{"formula": "orthorhombic BaCaPt intermetallic", "sg": "Pnma", "case": "compare: mixture", "xc": "GGA-PBEsol", "E_g (PBEsol) [eV]": 0.00}
{"formula": "cubic LiPtAl2 intermetallic", "sg": "Fm-3m", "case": "compare: mixture", "xc": "GGA-PBEsol", "E_g (PBEsol) [eV]": 0.00}